(10-11)-oriented Be2MgN2 surface (P-3m1), 6.8 Å film | PBEsol+D3 (remark: doubtful: it includes the strain energy of another functional's geometry) | γ_surf: 2.02 J/m^2
In2IrSr2 (C2/m) | optB88-vdW | N(E) within ~0.4 eV of EF: 0.659 states/eV per atom
gadolinium disilicate (P21/c), V_O^{×} defect (site 3 of 4), 44-atom cell | SOGGA | total spin magnetic moment of the cell: 56 Bohr magnetons | max. atomic spin moment ms: 6.786 Bohr magnetons
TaSn2 (Fddd), (100) surface, 4.2 Å film | DFT (r2SCAN) | work function Φ: 4.15 eV